First-principles data

Q: What does PBEsol give for YGaAl2N4 in C2/m (on the lattice of YScAl2N4) (remark: doubtful)?
A: The m_h* (harmonic average over directions) is 0.388 m_0.

Q: What does PBEsol+D3(BJ) give for TeBr2 in P4_2/mnm (at 2 GPa)?
A: The m_h* (harmonic average over directions) is 0.407 m_0.

Task: estimate the PBEsol result for CuGaSSe in Cc (at 4 GPa).
Answer: m_h* (harmonic average over directions) 0.254 m_0

Q: What does PBEsol give for ordered CuIn0.75Ga0.25O2 in P2/m (at 12 GPa) (remark: doubtful)?
A: The m_h* (harmonic average over directions) is 2.679 m_0.

Task: estimate the PBE result for ordered SrZr0.5Hf0.5O3 in Amm2 (remark: doubtful).
Answer: m_h* (harmonic average over directions) 1.345 m_0

Task: estimate the PBE result for ordered Ba0.5Ca0.5FCl in R-3m (remark: doubtful).
Answer: m_h* (harmonic average over directions) 4.375 m_0

Task: estimate the WC result for Na2La2Ti3O10 in I4/mmm (at 8 GPa) (remark: doubtful).
Answer: m_h* (harmonic average over directions) 1.429 m_0

Task: estimate the PBEsol result for Pb2TiSnO6 in Amm2 (+3.6% shear strain between [010] and [001]) (remark: doubtful: the cells may differ in a second way, such as a distortion that only some of them made, so their differences needn't come from the stated change).
Answer: m_h* (harmonic average over directions) 0.814 m_0, E(ε) − E(0) 2.277 meV/atom and τ_shear 2.001 GPa

Q: What does r²SCAN+D3(BJ) give for a nanosheet of Ga3Se2S (remark: doubtful)?
A: The m_h* (harmonic average over directions) is 2.947 m_0.

Task: estimate the mBJ result for ordered Hg0.4Zn0.6S0.8Se0.2 in Imm2.
Answer: m_h* (harmonic average over directions) 0.523 m_0

Task: estimate the PBE+D4 result for ordered In0.25Ga0.5Al0.25Se in P3m1 (+2% biaxial strain in the (0001) plane, other dimensions held).
Answer: m_h* (harmonic average over directions) 0.212 m_0

Task: estimate the r2SCAN result for TlYTe2 in I4/mcm (remark: doubtful).
Answer: m_h* (harmonic average over directions) 0.445 m_0